DFT results

LaNi2Al5 (Immm), (103) surface
functional: the study of adsorption in HSE06+D4 (starting from r2SCAN's structures)
COOH adsorption energy (HSE06+D4): -1.92 eV
HSE06-D4 relative adsorption energy ΔΔE_ads(COOH − HCOO): 0.92 eV
HCOO adsorption energy (HSE06+D4): -2.84 eV

Cu9LaSc2 (0001) (No. 166)
functional: the study of adsorption in HSE06+D4 (starting from r2SCAN's structures)
COOH adsorption energy (HSE06+D4): -2.01 eV
HCOO adsorption energy (HSE06+D4): -2.90 eV
HSE06-D4 relative adsorption energy ΔΔE_ads(COOH − HCOO): 0.887 eV

SrLaCu4 (Pmmm), (102) surface
functional: the study of adsorption in HSE06+D4 (starting from r2SCAN's structures)
COOH adsorption energy (HSE06+D4): -1.74 eV
HSE06-D4 relative adsorption energy ΔΔE_ads(COOH − HCOO): 1.53 eV
HCOO adsorption energy (HSE06+D4): -3.27 eV

Cu4Ge (1 2 1) (No. 87)
functional: the study of adsorption in HSE06+D4 (starting from r2SCAN's structures)
COOH adsorption energy (HSE06+D4): -0.44 eV
HSE06-D4 relative adsorption energy ΔΔE_ads(COOH − HCOO): 0.83 eV
HCOO adsorption energy (HSE06+D4): -1.27 eV